{"formula": "single gas-phase pair of neutral Na and I atoms", "case": "ΔE = E_pair − ΣE_atom, lowest electronic state identified", "xc": "scalar-relativistic CCSD(T)", "remark": "not checked against measurements", "interaction potential at an internuclear distance of 0.6 Å [eV]": 657.8, "interaction potential at an internuclear distance of 0.7 Å [eV]": 410.8, "interaction potential at an internuclear distance of 0.8 Å [eV]": 256.3, "interaction potential at an internuclear distance of 0.9 Å [eV]": 159.0, "interaction potential at an internuclear distance of 1 Å [eV]": 100.3, "interaction potential at an internuclear distance of 1.1 Å [eV]": 65.13}
{"formula": "single gas-phase pair of neutral Ba and Lu atoms", "case": "ΔE = E_pair − ΣE_atom, lowest electronic state identified", "xc": "scalar-relativistic Hartree-Fock", "remark": "not checked against measurements", "interaction potential at an internuclear distance of 0.9 Å [eV]": 480.2, "interaction potential at an internuclear distance of 1 Å [eV]": 312.6, "interaction potential at an internuclear distance of 1.1 Å [eV]": 207.8, "interaction potential at an internuclear distance of 1.2 Å [eV]": 141.0, "interaction potential at an internuclear distance of 1.3 Å [eV]": 96.60, "interaction potential at an internuclear distance of 1.4 Å [eV]": 67.24}